DFT results

formula; space group; system; functional; remark; defect formation energy [eV]
InSc₂N₃; Immm, orthorhombic; neutral scandium-on-indium antisite defect (ScIn), biaxially strained by +2.4% in the (001) plane ({110} in cubic notation), cell of 30 atoms, elemental reference states; GGA-PBEsol; -; -4.50
AlGaIn₂O₆; P-6m2, hexagonal; neutral lithium at an interstitial site (Liᵢ), 30-atom cell, chemical potentials of the pure elements; PET-OMat-S+D3(BJ) (machine-learned potential); -; 0.06
ZrHfS₂Se₂; P-3m1, trigonal; neutral sulfur-on-selenium antisite defect (SSe), 24-atom cell, chemical potentials of the pure elements; LDA; doubtful: it includes the strain energy of another functional's geometry; -0.52
Al₃Ga₂Sb₅; Cm, monoclinic; neutral aluminum-on-gallium antisite defect (AlGa) (site 2 of 2), 30-atom cell, chemical potentials of the pure elements; MACE-MPA-0 (machine-learned potential); -; 0.00
NiPtSi₂; Pmc2₁, orthorhombic; neutral nickel vacancy (VNi), 32-atom cell, chemical potentials of the pure elements; r2SCAN+rVV10; -; 1.91
NbW3Se8; Pmm2; neutral Se vacancy (site 4 of 4), 24-atom cell, from the pure elements; PET-MAD-S 1.6 (machine-learned potential); doubtful: it includes the strain energy of another functional's geometry; 2.92
CdZn3Sn2O8; Imm2; neutral O vacancy (next to 1 Cd, 1 Sn and 2 Zn), 28-atom cell, from the pure elements; vdW-DF-cx; doubtful: it includes the strain energy of another functional's geometry; 3.18
ZnCd₅S₆; P3m1, trigonal; neutral sulfur vacancy (VS) (site 4 of 6), 48-atom cell, chemical potentials of the pure elements; PET-OMat-S+D3(BJ) (machine-learned potential); -; 3.27
Bi₂O₂Se; I4/mmm, tetragonal; neutral selenium vacancy (VSe), 25-atom cell, chemical potentials of the pure elements; SevenNet-0 (machine-learned potential); -; 1.58
Ga₈Te₂Se₅S; Pm, monoclinic; neutral sulfur interstitial (Sᵢ), 32-atom cell, chemical potentials of the pure elements; PBE+D3(BJ); -; 1.19
zinc-blende AlP; -; neutral phosphorus-on-aluminum antisite defect (PAl), phosphorus-rich, 54 atoms/cell; SevenNet-l3i5+D3(BJ) (machine-learned potential); -; 0.89
GaAl2P3; C222; neutral Al vacancy (site 3 of 3), 24-atom cell, from the pure elements; GGA-PBEsol; -; 4.75
AlGaInP₃; Cm, monoclinic; neutral gallium vacancy (VGa), 36-atom cell, chemical potentials of the pure elements; GGA-PBE; -; 4.47
zinc-blende InAs; -; neutral arsenic interstitial (Asᵢ), arsenic-rich, 32 atoms/cell; GGA-PBEsol; doubtful: it includes the strain energy of another functional's geometry; 2.35
anatase-type ZrO2; I41/amd; neutral O vacancy, 30-atom cell, Zr-rich; GGA-PBEsol; -; 1.25
CrB-type NiB; -; neutral nickel vacancy (VNi), boron-rich, 24 atoms/cell; r²SCAN; -; 1.20
GeSi2N4; P21/m; neutral N interstitial, 28-atom cell, from the pure elements; SevenNet-0+D3(BJ) (machine-learned potential); -; 3.66
GeSi5; I-4m2; neutral Si vacancy (site 1 of 3), 30-atom cell, Ge-rich; GGA-PBEsol; -; 3.62
WTaSe₄; P-6m2, hexagonal; neutral selenium-on-tungsten antisite defect (SeW), 24-atom cell, chemical potentials of the pure elements; vdW-DF-cx; doubtful: it includes the strain energy of another functional's geometry; 4.20
Pt2S2SeTe; P3m1; neutral S vacancy (site 2 of 2), 24-atom cell, from the pure elements; PET-OMAD-S (machine-learned potential); doubtful: it includes the strain energy of another functional's geometry; 1.93
LiH₂OBr; Cmcm, orthorhombic; neutral lithium vacancy (VLi) (2-fold site), 40-atom cell, chemical potentials of the pure elements; LDA; doubtful: it includes the strain energy of another functional's geometry; 4.92
TiZrO₄; Pmc2₁, orthorhombic; neutral titanium-on-zirconium antisite defect (TiZr), 24-atom cell, chemical potentials of the pure elements; MACE-MPA-0 (machine-learned potential); doubtful; 0.57
Sb₂Se₃; -; neutral selenium-on-antimony antisite defect (SeSb) in a sheet, selenium-rich, 35 atoms/cell; SevenNet-l3i5 (machine-learned potential); -; 0.53
BiSb3Te6; Cm; neutral Te vacancy (site 4 of 6), 30-atom cell, from the pure elements; LDA; -; 1.54
TiZrSr₂O₆; I4/m, tetragonal; neutral strontium vacancy (VSr), 40-atom cell, chemical potentials of the pure elements; GGA-PBE; doubtful: it includes the strain energy of another functional's geometry; 8.28
fluorite CdF₂; -; neutral fluorine interstitial (Fᵢ), fluorine-rich, 24 atoms/cell; GGA-PBE; -; 1.26
SnSi4C5; P3m1; neutral Li interstitial, 30-atom cell, from the pure elements; MACE-MPA-0+D3(BJ) (machine-learned potential); -; 1.07
InAlPAs; Pm; neutral In-on-As antisite (site 2 of 3), 24-atom cell, from the pure elements; SevenNet-l3i5 (machine-learned potential); -; 2.22
SnSi₂Ge₃; Cm, monoclinic; neutral tin-on-silicon antisite defect (SnSi) (next to 2 Ge, 1 Si and 1 Sn), 36-atom cell, chemical potentials of the pure elements; PW91; doubtful: it includes the strain energy of another functional's geometry; 0.45
In₂SeS; -; neutral sulfur vacancy (VS) in a sheet, 36-atom cell, chemical potentials of the pure elements; PBE+D3; doubtful: it includes the strain energy of another functional's geometry; 2.43
Co2NiSi6; P-3m1; neutral Ni-on-Si antisite (next to 1 Co and 3 Ni), 36-atom cell, from the pure elements; GGA-PBEsol; -; 1.07
TaAl; P4/mmm; neutral Ta interstitial, 32-atom cell, Ta-rich; LDA; doubtful: it includes the strain energy of another functional's geometry; 3.56